crystal & space group & system & functional & refractive index at 589 nm including excitonic effects & expt. \\
\hline
monoclinic BaAl2O4 (barium aluminum oxide) & C2 & -3.6% [001] uniaxial strain & HSE06+BSE & 1.796 & unstrained BaAl2O4 (P63): refractive index 1.683 (at 589 nm) \\
chalcopyrite zinc silicon nitride & - & at 4.5 GPa & HSE06+BSE & 2.323 & ZnSiN2 (Pna21): refractive index 2.18 (film, at 676.4 nm, in the basal plane, TM guided mode, assumed to be n_y) \\
rhombohedral InGaAl2O6 & R-3 & +0.5% [0001] uniaxial strain & HSE06+BSE & 1.954 & - \\
InPO4 & I41/amd & - & HSE06+BSE & 1.838 & InPO4 (orthorhombic, Cmcm): refractive index 1.618 (middle principal value) \\
LaLuO3 & P63/mmc & - & HSE06+BSE & 2.069 & - \\
tetragonal MgZnO2 & P4/mmm & - & HSE06+BSE & 2.022 & - \\
orthorhombic YLuO3 & Pnma & (001) plane strained biaxially by +1.5% & HSE06+BSE & 2.085 & - \\
Ba3HfZr2O9 & P-3m1 & +1.12% shear strain between [0001] and [11-20] & G0W0+BSE & 2.199 & - \\
titanite-type CaGe2O5 & C2/c & -3% [010] uniaxial strain & HSE06+BSE & 1.943 & - \\
tetragonal SrGa2S4 (strontium gallium sulfide) & I422 & - & HSE06+BSE & 2.429 & - \\
rhombohedral MgGa2HfO6 & R3 & - & HSE06+BSE & 2.067 & - \\
cubic spinel zinc orthogermanate & Fd-3m & - & HSE06+BSE & 2.051 & Zn2GeO4 (R-3): refractive index 1.802 (at 589 nm, greatest principal value) \\
FrNa3I4 & Cmmm & - & HSE06+BSE & 2.083 & - \\
monoclinic BaSrH3I & C2/m & - & HSE06+BSE & 2.334 & - \\
monoclinic Zn2HfO4 & C2/m & +1% equibiaxial strain in (010), other strain components zero & HSE06+BSE & 2.055 & - \\
orthorhombic Mg2ThS4 & Cmmm & - & HSE06+BSE & 2.656 & - \\